{"compound": "P3Ti4", "space_group": "I-43d", "method": "r2SCAN+rVV10//rev-vdW-DF2", "remark": "not checked against measurements", "formation energy per atom (from solid Ti and black phosphorus) [eV atom⁻¹]": -1.28}
{"compound": "Ni4N", "space_group": "Pm-3m", "method": "rev-vdW-DF2", "remark": "not checked against measurements", "formation energy per atom [eV atom⁻¹]": 0.06}
{"compound": "L10 PdZn", "space_group": "P4/mmm", "method": "rev-vdW-DF2", "remark": "not checked against measurements; counts from a falsely ferromagnetic state of an element", "formation energy per atom [eV atom⁻¹]": -0.57}
{"compound": "orthorhombic NiSi", "space_group": "Pnma", "experiment": "formation enthalpy = -20.5 kcal/mol (298 K)", "method": "r2SCAN+rVV10//rev-vdW-DF2", "formation energy per atom [eV atom⁻¹]": -0.48}